Calculated properties

Task: estimate the HSE06 result for carbon incorporated on the silicon sublattice adjacent to phosphorus incorporated on the silicon sublattice in zinc-blende Si0.5Ge0.5 (space group F-43m, #216) (an ordered alloy) (remark: C_Si–P_Si(+1) can rearrange into a lower defect; C_Si–P_Si(0) can rearrange into a lower defect; at or just beyond a band edge in HSE06).
Answer: transition level above valence band (+1/0) 1.12 eV and transition level below conduction band (+1/0) -0.03 eV

Task: estimate the r2SCAN with HSE06 band edges result for phosphorus incorporated on the silicon sublattice in HP2-SiS2 (site 4e at 0.2 0.13 0.66).
Answer: transition level above valence band (+1/0) 2.44 eV, transition level below conduction band (+1/0) 1.42 eV, transition level above valence band (0/-1) 2.60 eV and transition level below conduction band (0/-1) 1.26 eV

Task: estimate the HSE06 result for aluminum incorporated on the beryllium sublattice in chalcopyrite BeGeAs2.
Answer: transition level above valence band (+1/0) 1.26 eV and transition level below conduction band (+1/0) 0.03 eV

Task: estimate the HSE06 result for F on Te's site in BaLaAuTeSe2 (space group Cmcm).
Answer: transition level above valence band (+1/-1) 0.97 eV and transition level below conduction band (+1/-1) 0.80 eV